Computed values

Formula; Symmetry; Functional; V/N [Å3/atom]
chalcopyrite zinc silicon diarsenide; I-42d; mBEEF; 21.5
Pt2Ag; P-3m1; EAM (force field); 15.3
Cd5STe4; Imm2; MACE-MPA-0 (machine-learned potential); 34.3
RbNa2Ag3P2; C2/m; r2SCAN; 23.7
Pt4Zn2CdAl; Amm2; r2SCAN; 15.0
CdZn2STe2; C222; PBEsol; 23.9
TiWCoPtSi4; Cm; PBEsol; 13.7
PbN3Br; Pnma; HSE06; 20.2
Sc5RuAl4; P4/mmm; r2SCAN; 18.6
Mn6CoNiP8; Cm; MACE-MPA-0 (machine-learned potential); 11.4
cesium dibromoiodate(I); R-3m; HSE06; 42.6
Sc4Zr3TiCo8; Pm-3m; SevenNet-0 (machine-learned potential); 15.5
Zr2TiVTe8; C2/m; r²SCAN+D3(BJ); 28.4
CrFePd3Pt3; Amm2; MACE-MPA-0 (machine-learned potential); 15.0
InAl2Ga2BP6; Cm; MACE-MPA-0 (machine-learned potential); 20.2
KScTe2; Cmcm; PET-OMat-S (machine-learned potential); 33.1